Simulation summary

1. amorphous 1:2:1 indium-gallium-zinc oxide, In atom (with a share of the trapped electrons; neighbours O at 2.19, 2.25, 2.25, 2.28 and 2.31 Å; nearest metal Ga at 2.76 Å; 1.67 Å from the defect) at an O vacancy (charge 0; the missing O was bonded to 1 In, 2 Ga and 1 Zn; nearest metals Ga at 1.6 Å, In at 1.7 Å, Ga at 2.5 Å, Zn at 2.6 Å and In at 3.8 Å): r2SCAN ΔSCF (remark: not checked against measurements; a learned potential made the glass) In 3d core-level binding energy shift relative to the In average in the defect-free film -0.35 eV
2. a-InGaZnO₄, In atom (neighbours O at 2.02, 2.10, 2.16, 2.17 and 2.22 Å; nearest metal Ga at 2.92 Å; 2.42 Å from the defect) at an O vacancy (charge +2; the missing O was bonded to 3 In and 1 Ga; nearest metals Ga at 2.1 Å, In at 2.3 Å, In at 2.4 Å, In at 2.5 Å and Zn at 3.1 Å): HSE06 ΔSCF on r2SCAN geometries (remark: not checked against measurements; a learned potential made the glass; includes a lasting rearrangement of the glass; without the cell's charged background, about 0.2 eV higher per unit of positive charge) In 3d core-level binding energy shift relative to the In average in the defect-free film 0.42 eV
3. amorphous oxide of In and Zn in the atomic ratio 5:1, In atom (with a share of the trapped electrons; neighbours O at 2.09, 2.13, 2.24, 2.30 and 2.48 Å; nearest metal In at 2.82 Å; 5.06 Å from the defect) at interstitial H (charge -1; as a hydroxyl; nearest metals In at 2.4 Å, In at 2.6 Å, In at 2.6 Å, In at 2.9 Å and In at 3.0 Å): r2SCAN ΔSCF (remark: not checked against measurements; a learned potential made the glass; it may ionize in a larger cell; metals trap two of the electrons, and in HSE06 such forms are almost never as stable as charge +1; includes a lasting rearrangement of the glass; without the cell's charged background, about 0.2 eV higher per unit of positive charge) In 3d core-level binding energy shift relative to the In average in the defect-free film -0.43 eV
4. amorphous 2:1:2 indium-gallium-zinc oxide, In atom (neighbours O at 2.06, 2.11, 2.27 and 2.46 Å; H at 1.70 Å; nearest metal Ga at 3.28 Å; 1.7 Å from the defect) at an O vacancy holding one H (charge -1; as H on metal; the missing O was bonded to 3 In and 1 Ga; nearest metals Ga at 1.6 Å, In at 2.2 Å, In at 2.4 Å, In at 2.5 Å and Ga at 3.4 Å): r2SCAN ΔSCF (remark: not checked against measurements; a learned potential made the glass; it may ionize in a larger cell; metals trap two of the electrons, and in HSE06 such forms are almost never as stable as charge +1; includes a lasting rearrangement of the glass; without the cell's charged background, about 0.2 eV higher per unit of positive charge) In 3d core-level binding energy shift relative to the In average in the defect-free film -0.26 eV